{"compound": "Ni2GeSi", "space_group": "Pmn21", "system": "+1% biaxial strain in the (001) plane", "method": "DFT (PBEsol)", "mean atomic volume [Å³/atom]": 12.6}